Relaxed structures from a DFT study of these cases:
- an O vacancy with added H and F near the interface of HfO2/SiO2 on Si0.75Ge0.25(001) strained to Si
- an O vacancy near the interface of HfO2/SiO2 on Si0.75Ge0.25(001) strained to Si

They can include metastable forms and reference structures, such as a clean host or a free molecule. Learned potentials proposed many of the starting structures, and made any amorphous part.

A periodic cell (FGe22H5Hf33O129Si100), relaxed in r2SCAN:
290
Lattice="10.8885 0 0 0 10.8885 0 1.0626 -0.3853 38.1647" pbc="T T T"
O 2.846 2.769 0.076
O 8.315 8.139 0.124
Si 4.051 3.867 0.22
Si 9.479 9.275 0.199
Si 1.598 1.753 0.326
Si 2.002 7.062 0.291
Si 4.075 9.393 0.273
Si 7.209 6.984 0.4
Si 7.507 1.807 0.483
Si 9.148 3.576 0.481
Ge 2.832 0.06 1.535
Si 0.248 8.143 1.494
Si 8.519 0.056 1.631
Si 5.681 2.778 1.602
Si 3.073 5.511 1.634
Ge 5.592 8.185 1.625
Ge 8.309 5.393 1.729
Ge 0.071 2.759 1.761
Si 4.3 1.379 2.931
Ge 1.562 4.215 2.992
Si 9.814 6.794 2.956
Si 1.525 9.525 2.962
Ge 7.024 9.618 2.964
Si 6.92 4.094 3.127
Si 4.338 6.81 3.103
Si 9.77 1.297 3.169
Ge 2.938 2.74 4.349
Ge 8.408 8.164 4.34
Si 5.618 0.045 4.367
Si 8.349 2.717 4.42
Si 0.207 5.512 4.429
Si 2.916 8.203 4.362
Si 0.263 -0.043 4.46
Si 5.652 5.474 4.502
Si 6.981 1.371 5.747
Si 1.573 6.857 5.749
Si 1.594 1.37 5.79
Si 4.264 4.107 5.779
Si 9.738 4.099 5.771
Si 7.043 6.831 5.807
Si 9.748 9.524 5.767
Si 4.29 9.551 5.759
Ge 8.364 0.009 7.129
Si 0.216 2.734 7.146
Ge 5.615 2.718 7.14
Si 2.97 0.047 7.154
Ge 2.913 5.485 7.154
Si 8.405 5.474 7.155
Si 5.663 8.193 7.151
Ge 11.075 8.152 7.163
Si 9.747 1.376 8.519
Si 1.55 4.103 8.535
Ge 7.004 4.12 8.534
Si 4.326 6.821 8.537
Si 7.014 9.535 8.544
Ge 1.577 9.574 8.534
Si 4.294 1.37 8.58
Si 9.717 6.801 8.577
Si 5.692 0.016 9.916
Si 11.047 0.009 9.906
Ge 8.367 2.703 9.944
Si 2.954 2.795 9.897
Si 11.082 5.441 9.916
Si 5.636 5.466 9.94
Ge 2.973 8.181 9.943
Si 8.367 8.191 9.929
Si 1.561 1.399 11.136
Si 9.712 4.116 11.283
Si 1.543 6.805 11.273
Si 6.998 6.833 11.273
Si 9.701 9.549 11.344
Si 4.384 9.558 11.291
Si 7.005 1.327 11.371
Si 4.314 4.112 11.358
Ge 2.979 0.115 12.511
Ge 11.059 2.659 12.552
Si 5.693 2.717 12.744
Si 2.935 5.546 12.655
Ge 8.36 5.503 12.686
Ge 5.696 8.172 12.749
Si 11.119 8.187 12.655
Si 8.341 -0.024 12.793
Ge 1.573 4.068 13.887
Si 1.66 9.595 13.863
Si 4.306 1.338 14.084
Si 9.765 1.318 14.074
Si 7.03 4.114 14.119
Si 4.2 6.914 14.133
Si 9.79 6.859 14.071
Ge 7.037 9.517 14.347
H 4.288 4.098 14.923
Si 10.937 5.207 15.24
Si 0.55 0.164 15.292
Si 2.651 2.502 15.252
Si 8.715 2.98 15.329
Si 5.252 5.18 15.258
Si 3.263 8.761 15.351
Si 5.06 10.409 15.402
Si 8.355 7.904 15.627
O 1.573 1.359 15.729
O 9.826 4.107 15.81
F 7.232 6.78 15.916
H 0.813 5.815 16.35
O 3.01 3.255 16.645
O 8.143 2.228 16.663
O 11.195 10.228 16.699
H 5.301 -0.06 16.813
O 2.481 8.638 16.823
O 5.182 5.438 16.878
O 8.955 8.137 17.137
Si 1.294 9.368 17.681
O 6.416 3.514 18.099
Si 7.83 2.724 18.172
Si 2.564 3.395 18.182
O 10.031 5.935 18.165
O 1.036 3.979 18.27
Si 5.299 4.67 18.286
Si 9.813 7.525 18.385
O 11.25 8.265 18.418
O 9.185 3.502 18.659
O 3.796 4.278 18.8
Si 10.471 4.509 18.824
O 1.994 10.292 18.811
O 2.686 1.946 18.86
O 7.475 1.48 19.117
O 5.949 5.589 19.453
Si 2.055 0.748 19.716
O 9.008 7.756 19.802
O 11.422 1.227 20.054
O 6.64 10.072 20.147
Si 7.51 0.544 20.42
O 10.692 4.755 20.395
O 9.097 0.234 20.644
Si 6.372 5.188 20.968
O 2.894 0.528 21.073
Si 10.368 1.013 21.234
O 7.812 4.526 21.25
Si 9.185 7.992 21.401
Hf 5.981 8.796 21.477
O 5.264 4.155 21.589
O 6.368 6.658 21.679
O 7.036 1.224 21.8
O 3.23 5.747 21.832
O 10.356 8.95 21.768
Hf 9.695 4.454 22.004
O 10.021 2.409 22.063
O 4.132 8.221 22.052
O 9.304 6.577 22.247
O 7.84 8.571 22.22
O 2.839 3.127 22.332
O 1.533 7.688 22.325
Si 3.872 4.355 22.354
O 11.03 0.273 22.518
Si 2.997 7.175 22.54
O 5.377 10.27 22.743
Hf 3.133 1.02 22.972
O 11.278 4.805 23.313
Hf 0.681 9.226 23.304
Hf 7.567 6.63 23.499
O 2.572 9.939 23.475
Hf 6.563 0.846 23.694
O 4.89 1.954 23.753
O 1.575 1.806 23.908
O 3.828 4.59 24.012
O 6.456 4.999 23.981
Hf 10.421 1.531 24.132
O 8.846 4.857 24.116
O 8.394 1.975 24.163
O 3.334 7.195 24.215
O 5.867 7.607 24.209
Hf 1.833 3.821 24.34
Hf 4.429 9.182 24.294
O 11.448 7.818 24.834
Hf 10.418 6.022 24.901
O 10.621 10.592 24.906
O 8.718 7.444 24.952
Hf 5.026 5.912 25.147
O 6.209 10.141 25.054
O 3.704 0.332 25.222
Hf 7.489 3.598 25.175
O 10.985 3.069 25.426
O 1.369 5.471 25.633
O 6.57 1.663 25.709
Hf 4.531 2.191 25.889
O 2.705 3.002 26.064
O 5.576 4.003 26.093
Hf 2.146 7.307 26.176
O 3.706 8.763 26.197
O 6.69 6.26 26.485
O 3.749 6.012 26.672
O 8.59 9.758 26.687
O 9.776 5.983 26.773
Hf 6.805 -0.256 26.919
Hf 8.286 7.576 26.947
O 1.443 0.765 27.013
O 1.27 9.11 27.034
Hf 10.508 10.407 26.958
O 7.985 3.746 27.067
Hf 3.008 10.464 27.069
O 9.912 1.441 27.193
Hf 0.928 2.704 27.321
O 4.682 0.876 27.516
O 6.481 8.803 27.716
Hf 6.499 4.904 28.053
O 1.935 6.892 28.236
O 9.963 7.935 28.181
O 7.256 1.121 28.352
O 10.378 3.902 28.364
Hf 8.865 2.484 28.538
O 2.23 3.779 28.482
O 4.894 3.654 28.611
Hf 3.368 5.459 28.655
O 8.011 6.162 28.711
Hf 9.943 5.843 28.913
O 5.214 6.374 29.009
O 2.759 9.71 29.03
O 10.607 10.322 29.039
Hf 0.823 8.5 29.141
Hf 5.588 1.868 29.364
O 0.913 1.855 29.508
Hf 5.755 8.315 29.549
O 7.288 3.458 29.563
O 5.401 10.471 29.82
O 3.719 1.494 30.055
O 11.057 6.924 30.275
O 9.267 1.87 30.434
Hf 2.346 2.955 30.361
O 2.896 5.098 30.542
O 7.373 8.192 30.525
Hf 10.889 0.479 30.747
Hf 3.598 10.35 30.68
O 9.526 4.656 30.893
O 4.391 8.455 31.046
O 0.907 9.349 31.049
O 5.84 2.493 31.395
Hf 7.917 3.231 31.554
O 1.937 0.844 31.76
O 1.042 3.675 31.81
Si 10.563 4.491 32.112
Si 7.699 8.392 32.094
O 3.488 3.365 32.231
O 7.061 4.918 32.225
Hf 11.152 7.855 32.301
O 9.868 0.082 32.437
O 2.38 7.198 32.417
O 9.159 7.83 32.363
O 7.449 9.94 32.465
Hf 2.5 5.17 32.617
Si 4.821 2.587 32.671
O 7.791 1.693 32.786
O 11.22 5.8 32.781
O 6.486 7.579 32.909
O 3.201 9.824 32.857
O 4.253 1.102 33.04
Si 8.394 0.233 33.078
Si 2.739 0.462 33.147
O 4.711 5.929 33.095
Hf 4.041 7.937 33.117
O 9.739 3.573 33.208
Si 6.361 5.925 33.241
O 5.432 3.308 34.001
O 11.188 8.711 34.089
O 1.914 0.768 34.465
O 2.425 5.175 34.578
O 8.247 0.048 34.701
O 7.173 5.826 34.654
Si 9.964 3.421 34.87
O 3.402 7.59 34.973
O 11.493 2.873 35.203
O 8.773 2.492 35.41
O 9.626 4.901 35.41
O 9.248 7.458 35.392
O 3.475 2.535 35.477
Si 5.103 2.787 35.528
Si 10.747 8.126 35.519
Si 1.943 1.954 35.581
Si 8.478 6.048 35.609
Si 2.426 6.428 35.598
Si 7.791 1.224 35.709
O 6.179 1.552 35.664
O 11.807 6.96 35.88
O 5.44 3.785 36.776
O 10.809 9.203 36.765
O 1.85 1.266 37.045
O 2.837 5.855 37.066
O 7.866 5.973 37.112
O 8.117 0.759 37.212
H 5.79 9.579 37.231
H 10.71 3.628 37.328
O 4.023 7.908 37.963

A periodic cell (FGe22H5Hf33O129Si100), relaxed in r2SCAN:
290
Lattice="10.8885 0 0 0 10.8885 0 1.0626 -0.3853 38.1647" pbc="T T T"
O 2.823 2.773 0.079
O 8.288 8.145 0.124
Si 4.032 3.866 0.223
Si 9.458 9.275 0.199
Si 1.576 1.754 0.326
Si 1.978 7.061 0.292
Si 4.044 9.396 0.275
Si 7.186 6.986 0.397
Si 7.485 1.806 0.485
Si 9.121 3.577 0.482
Ge 2.803 0.061 1.539
Si 0.221 8.139 1.496
Si 8.494 0.055 1.632
Si 5.656 2.776 1.605
Si 3.05 5.511 1.636
Ge 5.563 8.184 1.62
Ge 8.279 5.394 1.73
Ge 10.933 2.759 1.759
Si 4.269 1.38 2.933
Ge 1.531 4.218 2.989
Si 9.782 6.795 2.957
Si 1.493 9.527 2.966
Ge 6.992 9.619 2.96
Si 6.89 4.096 3.13
Si 4.31 6.814 3.106
Si 9.741 1.3 3.171
Ge 2.904 2.742 4.347
Ge 8.372 8.165 4.338
Si 5.585 0.044 4.366
Si 8.318 2.718 4.423
Si 0.173 5.512 4.428
Si 2.883 8.204 4.365
Si 0.229 -0.04 4.465
Si 5.621 5.477 4.508
Si 6.945 1.371 5.747
Si 1.533 6.859 5.75
Si 1.56 1.377 5.794
Si 4.226 4.11 5.777
Si 9.705 4.102 5.774
Si 7.011 6.837 5.814
Si 9.705 9.526 5.765
Si 4.254 9.555 5.762
Ge 8.321 0.006 7.133
Ge 5.577 2.719 7.136
Si 2.933 0.052 7.157
Si 11.067 2.737 7.152
Ge 2.869 5.483 7.153
Si 8.376 5.479 7.161
Si 5.626 8.2 7.156
Ge 11.031 8.154 7.16
Si 9.705 1.374 8.516
Si 1.506 4.11 8.547
Ge 6.965 4.121 8.527
Si 4.28 6.825 8.528
Ge 1.524 9.584 8.525
Si 4.258 1.376 8.583
Si 9.683 6.809 8.591
Si 6.97 9.54 8.56
Si 5.651 0.032 9.935
Si 10.994 0.007 9.912
Ge 8.327 2.703 9.935
Si 2.908 2.792 9.9
Si 5.59 5.466 9.924
Si 11.053 5.46 9.94
Ge 2.919 8.189 9.921
Si 8.322 8.19 9.943
Si 1.51 1.399 11.137
Si 4.272 4.118 11.347
Si 9.663 4.117 11.274
Si 1.519 6.837 11.297
Si 6.934 6.824 11.271
Si 4.308 9.567 11.274
Si 6.98 1.343 11.388
Si 9.649 9.551 11.361
Ge 2.897 0.095 12.523
Ge 11.014 2.67 12.546
Si 5.635 2.728 12.744
Ge 8.268 5.46 12.678
Si 2.923 5.556 12.663
Ge 5.592 8.16 12.714
Si 11.059 8.186 12.68
Si 8.287 -0.026 12.821
Ge 1.528 4.111 13.856
Si 1.577 9.61 13.922
Si 4.262 1.333 14.05
Si 9.689 6.813 14.036
Si 9.748 1.327 14.072
Si 6.945 4.087 14.167
Si 4.154 6.902 14.178
Ge 6.896 9.473 14.307
Si 2.664 2.577 15.182
Si 10.88 5.219 15.224
Si 8.691 2.964 15.325
Si 0.541 0.251 15.356
Si 5.78 5.753 15.404
Si 3.193 8.764 15.377
Si 4.982 10.417 15.404
F 9.603 9.492 15.493
H 6.891 6.761 15.57
Si 8.583 8.229 15.552
O 1.556 1.495 15.654
O 9.784 4.11 15.803
H 0.753 5.848 16.323
O 3.117 3.333 16.55
O 8.19 2.175 16.669
H 5.263 -0.042 16.804
O 5.207 5.501 16.92
O 2.433 8.643 16.86
O 0.479 10.51 16.874
O 8.689 7.826 17.152
Si 1.279 9.406 17.741
O 6.537 3.582 18.034
Si 2.646 3.337 18.099
Si 7.897 2.71 18.168
O 1.124 3.94 18.239
O 10.104 5.879 18.207
Si 5.363 4.662 18.285
O 11.089 8.319 18.282
Si 9.73 7.446 18.36
O 2.716 1.833 18.681
O 9.28 3.433 18.659
O 3.885 4.169 18.777
Si 10.562 4.447 18.829
O 2 10.168 18.983
O 7.454 1.513 19.138
O 5.967 5.57 19.481
Si 2.119 0.734 19.701
O 8.988 7.697 19.807
O 0.627 1.286 20.069
O 6.708 10.065 20.147
Si 7.568 0.545 20.416
O 10.78 4.678 20.404
O 9.17 0.269 20.57
O 3.002 0.608 21.044
Si 6.412 5.176 20.988
Si 10.429 1.03 21.212
O 7.859 4.517 21.244
Si 9.214 7.972 21.394
Hf 6.031 8.795 21.476
O 5.311 4.14 21.617
O 6.411 6.65 21.689
O 10.391 8.936 21.728
O 7.123 1.194 21.818
O 3.286 5.749 21.826
Hf 9.743 4.45 22.001
O 4.179 8.223 22.048
O 10.056 2.403 22.071
O 7.883 8.562 22.23
O 2.869 3.14 22.345
O 9.348 6.566 22.254
O 1.578 7.687 22.301
Si 3.913 4.357 22.366
O 11.065 0.263 22.494
Si 3.042 7.177 22.53
O 5.424 10.267 22.739
Hf 3.174 1.031 22.963
O 11.313 4.808 23.315
Hf 0.715 9.22 23.274
O 2.605 9.947 23.443
Hf 7.604 6.628 23.508
Hf 6.605 0.84 23.703
O 4.93 1.952 23.75
O 1.605 1.803 23.898
O 3.859 4.595 24.022
O 6.49 4.999 23.987
Hf 10.454 1.525 24.118
O 8.88 4.854 24.122
O 8.428 1.975 24.175
O 3.367 7.199 24.206
O 5.901 7.608 24.213
Hf 1.864 3.817 24.34
Hf 4.46 9.184 24.285
O 11.485 7.816 24.812
Hf 10.448 6.023 24.901
O 10.649 10.585 24.891
O 8.752 7.446 24.958
O 6.236 10.139 25.057
O 3.732 0.33 25.215
Hf 7.522 3.597 25.179
Hf 5.059 5.916 25.151
O 11.015 3.061 25.42
O 1.397 5.469 25.636
O 6.601 1.66 25.715
Hf 4.562 2.19 25.887
O 2.734 2.997 26.063
O 5.605 4.002 26.097
Hf 2.173 7.308 26.17
O 3.73 8.765 26.188
O 6.717 6.26 26.489
O 3.776 6.016 26.671
O 8.615 9.757 26.688
O 9.806 5.983 26.775
Hf 6.832 -0.257 26.923
Hf 10.534 10.408 26.946
O 1.466 0.763 27.004
Hf 8.312 7.575 26.951
O 1.292 9.106 27.026
O 8.011 3.746 27.072
Hf 3.032 10.464 27.061
O 9.934 1.44 27.192
Hf 0.949 2.702 27.317
O 4.704 0.875 27.513
O 6.503 8.803 27.719
Hf 6.521 4.902 28.056
O 1.958 6.893 28.231
O 9.984 7.932 28.185
O 7.277 1.118 28.358
O 10.402 3.898 28.364
Hf 8.888 2.48 28.539
O 2.251 3.777 28.478
O 4.914 3.653 28.612
Hf 3.388 5.457 28.652
O 8.035 6.158 28.712
Hf 9.967 5.839 28.914
O 5.234 6.373 29.01
O 2.78 9.71 29.023
O 10.63 10.321 29.031
Hf 0.844 8.498 29.137
Hf 5.606 1.866 29.366
O 0.93 1.852 29.503
Hf 5.768 8.314 29.547
O 7.307 3.453 29.564
O 5.416 10.472 29.822
O 3.734 1.495 30.053
O 11.08 6.923 30.274
O 9.287 1.869 30.435
Hf 2.36 2.955 30.358
O 2.909 5.099 30.538
O 7.385 8.19 30.522
Hf 10.904 0.475 30.742
Hf 3.611 10.35 30.678
O 9.539 4.656 30.891
O 4.403 8.456 31.046
O 0.925 9.348 31.045
O 5.853 2.492 31.397
Hf 7.932 3.23 31.553
O 1.95 0.844 31.756
O 1.054 3.675 31.807
Si 10.576 4.492 32.11
Si 7.71 8.388 32.092
O 3.5 3.366 32.227
O 7.069 4.916 32.221
Hf 11.163 7.856 32.298
O 9.881 0.075 32.432
O 2.389 7.2 32.416
O 9.17 7.825 32.358
O 7.461 9.936 32.464
Hf 2.512 5.171 32.613
Si 4.831 2.588 32.67
O 7.806 1.689 32.782
O 11.232 5.8 32.78
O 6.496 7.576 32.906
O 3.212 9.825 32.857
O 4.262 1.104 33.042
Si 8.407 0.229 33.075
Si 2.748 0.463 33.145
O 4.717 5.929 33.089
Hf 4.05 7.938 33.116
O 9.747 3.574 33.205
Si 6.367 5.923 33.236
O 5.435 3.312 34.002
O 11.189 8.713 34.087
O 1.916 0.768 34.459
O 2.432 5.174 34.575
O 7.175 5.822 34.65
O 8.255 0.047 34.698
Si 9.966 3.421 34.868
O 3.409 7.587 34.972
O 11.494 2.874 35.202
O 8.774 2.492 35.406
O 9.626 4.901 35.409
O 9.247 7.455 35.389
O 3.475 2.53 35.476
Si 5.102 2.786 35.527
Si 10.746 8.125 35.516
Si 1.942 1.952 35.578
Si 8.477 6.046 35.607
Si 2.428 6.427 35.595
Si 7.792 1.224 35.704
O 6.179 1.551 35.657
O 11.809 6.96 35.873
O 5.432 3.779 36.781
O 10.8 9.198 36.766
O 1.839 1.263 37.04
O 2.829 5.851 37.066
O 7.858 5.971 37.106
O 8.108 0.76 37.209
H 5.758 9.586 37.233
H 10.683 3.627 37.329
O 3.989 7.915 37.965

A periodic cell (FGe22H5Hf33O129Si100), relaxed in r2SCAN:
290
Lattice="10.8885 0 0 0 10.8885 0 1.0626 -0.3853 38.1647" pbc="T T T"
O 2.852 2.77 0.072
O 8.321 8.139 0.12
Si 4.056 3.869 0.217
Si 9.484 9.277 0.195
Si 1.603 1.754 0.323
Si 2.007 7.063 0.288
Si 4.081 9.392 0.264
Si 7.214 6.986 0.396
Si 7.512 1.808 0.48
Si 9.154 3.576 0.474
Ge 2.84 0.06 1.526
Si 0.255 8.145 1.489
Si 8.525 0.058 1.627
Si 5.688 2.781 1.598
Si 3.08 5.512 1.63
Ge 5.598 8.188 1.619
Ge 8.317 5.394 1.721
Ge 0.077 2.762 1.756
Si 4.307 1.379 2.923
Si 9.822 6.795 2.949
Ge 1.569 4.216 2.986
Si 1.533 9.527 2.955
Ge 7.031 9.619 2.958
Si 6.93 4.097 3.12
Si 4.347 6.813 3.097
Si 9.778 1.299 3.163
Ge 2.945 2.739 4.34
Ge 8.415 8.165 4.332
Si 5.625 0.047 4.36
Si 8.358 2.719 4.413
Si 0.215 5.514 4.422
Si 2.924 8.206 4.355
Si 0.272 -0.041 4.451
Si 5.664 5.478 4.495
Si 6.988 1.374 5.738
Si 1.581 6.859 5.741
Si 1.602 1.37 5.783
Si 4.274 4.109 5.763
Si 9.748 4.1 5.764
Si 7.054 6.834 5.803
Si 9.756 9.525 5.755
Si 4.298 9.553 5.753
Si 2.977 0.048 7.148
Ge 8.373 0.011 7.116
Si 0.226 2.734 7.138
Ge 5.623 2.723 7.127
Ge 2.926 5.484 7.139
Si 8.418 5.476 7.15
Si 5.672 8.197 7.144
Ge 11.083 8.155 7.152
Si 9.754 1.376 8.508
Si 1.568 4.102 8.521
Ge 7.012 4.122 8.523
Si 4.336 6.82 8.525
Si 7.023 9.542 8.534
Ge 1.584 9.572 8.526
Si 4.301 1.379 8.567
Si 9.732 6.804 8.571
Si 5.7 0.031 9.9
Si 11.054 0.011 9.896
Ge 8.372 2.702 9.93
Si 2.966 2.8 9.894
Si 11.109 5.443 9.9
Si 5.645 5.467 9.931
Ge 2.978 8.172 9.93
Si 8.376 8.195 9.916
Si 1.569 1.401 11.126
Si 9.734 4.115 11.249
Si 1.567 6.791 11.28
Si 7.007 6.835 11.258
Si 9.71 9.549 11.334
Si 4.387 9.565 11.257
Si 7.004 1.34 11.366
Si 4.331 4.117 11.359
Ge 2.983 0.105 12.489
Ge 11.065 2.664 12.538
Ge 8.402 5.513 12.645
Si 11.123 8.171 12.638
Si 2.961 5.537 12.68
Ge 5.703 8.195 12.714
Si 8.333 -0.024 12.773
Si 5.703 2.732 12.758
Si 1.656 9.582 13.834
Ge 1.577 4.054 13.895
Si 9.752 1.321 14.04
Si 4.296 1.327 14.065
Si 7.102 4.141 14.096
Si 9.792 6.862 14.066
Si 4.218 6.973 14.131
Ge 7.039 9.513 14.329
F 4.399 4.145 15.064
Si 0.501 0.126 15.239
Si 2.619 2.446 15.246
Si 10.95 5.215 15.237
Si 8.748 2.981 15.33
Si 5.447 5.367 15.278
Si 3.249 8.796 15.355
Si 5.067 10.42 15.39
Si 8.299 7.85 15.598
O 1.536 1.299 15.677
H 7.24 6.802 15.72
O 9.854 4.106 15.822
H 0.825 5.834 16.342
O 11.128 10.204 16.649
O 8.175 2.222 16.662
O 2.946 3.111 16.677
H 5.321 -0.04 16.796
O 2.452 8.672 16.82
O 5.392 5.622 16.894
O 8.865 8.063 17.141
Si 1.246 9.402 17.659
O 6.453 3.56 18.04
Si 7.847 2.738 18.163
Si 2.583 3.409 18.197
O 10.046 5.939 18.176
O 1.06 4.009 18.292
Si 5.367 4.739 18.253
Si 9.778 7.524 18.379
O 11.199 8.305 18.404
O 9.204 3.503 18.663
O 3.836 4.359 18.668
Si 10.487 4.517 18.837
O 1.945 10.376 18.754
O 2.73 2.033 19.011
O 7.446 1.518 19.125
O 5.983 5.599 19.474
Si 2.041 0.779 19.738
O 8.985 7.749 19.805
O 11.408 1.261 20.069
O 6.628 10.088 20.147
Si 7.494 0.564 20.418
O 10.691 4.759 20.411
O 9.082 0.256 20.632
Si 6.373 5.186 20.992
O 2.854 0.478 21.095
Si 10.352 1.025 21.241
O 7.808 4.519 21.276
Si 9.175 7.992 21.401
Hf 5.976 8.802 21.475
O 5.253 4.152 21.587
O 6.361 6.657 21.7
O 7.023 1.233 21.805
O 3.221 5.741 21.836
O 10.351 8.947 21.756
Hf 9.694 4.458 22.018
O 10.009 2.415 22.082
O 4.131 8.216 22.058
O 7.832 8.577 22.222
O 2.835 3.117 22.336
O 9.295 6.581 22.255
O 1.53 7.687 22.323
Si 3.864 4.348 22.36
O 11.003 0.27 22.523
Si 2.992 7.171 22.542
O 5.369 10.269 22.745
Hf 3.123 1.009 22.982
O 11.276 4.81 23.323
Hf 0.67 9.221 23.301
Hf 7.562 6.632 23.511
O 2.561 9.929 23.489
Hf 6.556 0.846 23.698
O 4.883 1.952 23.757
O 1.564 1.799 23.911
O 3.821 4.584 24.017
O 6.451 4.997 23.983
Hf 10.41 1.526 24.142
O 8.842 4.859 24.128
O 8.385 1.971 24.172
O 3.329 7.189 24.217
O 5.862 7.605 24.224
Hf 1.825 3.815 24.346
Hf 4.424 9.175 24.297
O 11.445 7.814 24.834
Hf 10.414 6.022 24.911
O 10.613 10.584 24.91
O 8.717 7.447 24.961
O 6.202 10.139 25.056
O 3.697 0.331 25.223
Hf 7.483 3.597 25.18
Hf 5.02 5.907 25.151
O 10.979 3.068 25.431
O 1.364 5.467 25.643
O 6.563 1.66 25.715
Hf 4.526 2.189 25.892
O 2.699 2.998 26.069
O 5.57 4 26.096
Hf 2.142 7.305 26.178
O 3.701 8.761 26.199
O 6.687 6.254 26.487
O 3.745 6.011 26.676
O 8.581 9.757 26.693
O 9.771 5.981 26.782
Hf 6.796 -0.258 26.922
O 1.435 0.761 27.014
Hf 8.279 7.575 26.954
O 1.264 9.106 27.036
Hf 10.501 10.402 26.961
O 7.98 3.743 27.071
Hf 3 10.461 27.069
O 9.905 1.438 27.193
Hf 0.922 2.701 27.326
O 4.676 0.871 27.517
O 6.474 8.798 27.718
Hf 6.495 4.901 28.058
O 1.932 6.892 28.239
O 9.957 7.935 28.186
O 7.251 1.117 28.355
O 10.373 3.898 28.368
Hf 8.86 2.479 28.54
O 2.225 3.778 28.485
O 4.889 3.649 28.614
Hf 3.363 5.458 28.658
O 8.005 6.16 28.717
Hf 9.937 5.839 28.918
O 5.209 6.371 29.013
O 2.753 9.709 29.03
O 10.603 10.321 29.043
Hf 0.819 8.497 29.142
Hf 5.584 1.864 29.367
O 0.91 1.853 29.509
O 7.284 3.455 29.565
Hf 5.751 8.311 29.551
O 5.396 10.467 29.822
O 3.715 1.491 30.057
O 11.054 6.921 30.277
O 9.263 1.867 30.435
Hf 2.344 2.953 30.362
O 2.894 5.095 30.544
O 7.37 8.191 30.525
Hf 10.886 0.476 30.749
Hf 3.593 10.346 30.681
O 9.522 4.654 30.895
O 4.385 8.451 31.046
O 0.906 9.346 31.05
O 5.836 2.49 31.396
Hf 7.914 3.228 31.555
O 1.934 0.841 31.762
O 1.039 3.672 31.811
Si 10.56 4.488 32.113
Si 7.696 8.39 32.095
O 3.485 3.362 32.233
O 7.058 4.916 32.224
Hf 11.149 7.852 32.301
O 9.865 0.079 32.438
O 2.377 7.195 32.418
O 9.156 7.829 32.363
O 7.446 9.938 32.466
Hf 2.497 5.167 32.619
Si 4.818 2.584 32.672
O 7.788 1.69 32.788
O 11.217 5.796 32.783
O 6.482 7.576 32.908
O 3.199 9.821 32.858
O 4.251 1.099 33.042
Si 8.391 0.231 33.079
Si 2.737 0.459 33.149
O 4.708 5.926 33.096
Hf 4.039 7.934 33.117
O 9.736 3.569 33.208
Si 6.358 5.923 33.241
O 5.432 3.306 34
O 11.189 8.71 34.087
O 1.913 0.766 34.466
O 2.422 5.173 34.58
O 8.245 0.046 34.701
O 7.173 5.825 34.652
Si 9.963 3.419 34.87
O 3.4 7.588 34.973
O 11.492 2.871 35.201
O 8.772 2.49 35.411
O 9.625 4.899 35.409
O 9.248 7.457 35.39
O 3.475 2.535 35.474
Si 5.102 2.787 35.527
Si 10.747 8.126 35.517
Si 1.943 1.953 35.58
Si 8.478 6.048 35.607
Si 2.424 6.426 35.599
Si 7.789 1.223 35.709
O 6.177 1.551 35.665
O 11.806 6.958 35.88
O 5.442 3.787 36.772
O 10.812 9.205 36.761
O 1.852 1.266 37.044
O 2.838 5.853 37.066
O 7.867 5.974 37.11
O 8.117 0.757 37.212
H 5.795 9.577 37.221
H 10.717 3.627 37.322
O 4.03 7.906 37.956
